F2N2O4Xe (No. 2) / r2SCAN+rVV10 shifted to the HSE06 gap / n(0): 1.74 / high-frequency dielectric constant: 3.03 / real refractive index (589 nm): 1.78 / Δn (long-wavelength limit): 0.241 / optical birefringence at 589 nm: 0.256 / Abbe number Vd: 26
Ag2S4Tl2U (No. 12) / r²SCAN / minimum Ag–S interatomic distance: 2.54 angstrom / minimum U–S interatomic distance: 2.71 angstrom / minimum Tl–S interatomic distance: 2.98 angstrom
Ba3Ge4Sn2 (No. 12) / r²SCAN / Ba 5p PDOS per atom integrated over occupied states: 5.9 / occupied Ba 5p band center relative to the Fermi level: -14.16 eV / Sn 5s PDOS per atom integrated over occupied states: 1.5 / occupied Sn 5s band center relative to the Fermi level: -7.50 eV / Sn 5p PDOS per atom integrated over occupied states: 3.0 / occupied Sn 5p band center relative to the Fermi level: -2.74 eV
As4Ca3Pd2Rh2 (No. 164) / r²SCAN / 3d-projected local density of states at the Fermi level per eV per calcium atom: 0.21 / 4d-projected local density of states at the Fermi level per eV per rhodium atom: 0.87 / 4d-projected local density of states at the Fermi level per eV per palladium atom: 0.36 / 4s-projected local density of states at the Fermi level per eV per arsenic atom: 0.030 / 4p-projected local density of states at the Fermi level per eV per arsenic atom: 0.52
PSe2 (No. 12) / r2SCAN+rVV10 / formation enthalpy: 0.1 eV atom⁻¹
Al2Au4Ba3 (No. 12) / r²SCAN / 5d-projected local density of states at the Fermi level per eV per barium atom: 0.59 / 5d-projected local density of states at the Fermi level per eV per gold atom: 0.059 / 3p-projected local density of states at the Fermi level per eV per aluminum atom: 0.63
BaAgAsS3 (C2/m) / HSE06 / calculated band-gap energy: 2.0 eV
AlHS2 (No. 36) / r2SCAN+rVV10 / Al-site Vzz: 1.55 ×10²¹ V/m² / η of the EFG at Al: 0.06 / absolute value of eQV_zz/h at the aluminum nucleus: 5.49 MHz / highest ν_NQR(Al): 1.64 MHz / H-site Vzz: 2.12 ×10²¹ V/m² / η of the EFG at H: 0.03
B4CaS7 (No. 31) / r2SCAN+SOC / SOC-induced valence-band spin splitting: 0.00 meV / spin splitting ΔCB: 0.00 meV
Ag3AuTe2 (No. 2) / r2SCAN+rVV10 / ρ × λ (worst axis): 88.2 ×10⁻¹⁶ Ω m²
Cl4K2O2Pu (No. 12) / r2SCAN+U / Pu spin moment magnitude (with SOC): 1.50 μ_B / net spin moment μS from a spin-orbit calculation: 1.87 μB per formula unit
Ga5Mn6 (No. 194) / r²SCAN / volume dependence of the magnetic moment, ∂ln m/∂ln V: 0.78 / bulk modulus B: 83.0 GPa